DFT results

With DFT (r2SCAN), we obtain for Co substituting for Si at the B20 CoSi(001)/Ti-terminated TiN(111) coincidence interface (1 antisite/1.15 nm², 6:15 surface-cell match, twist angle 0°, strain in TiN of 1.5% and -2.4%) (remark: not checked against measurements; an idealized interface, with no sites tried inside the TiN; the host has moments that may be an artifact; the interface was relaxed in a higher electronic state; the conductor would break within itself first) a free-surface segregation energy from a substitutional site in bulk CoSi (negative if bound) (antisite atom on the TiN fracture surface) of 1.11 eV.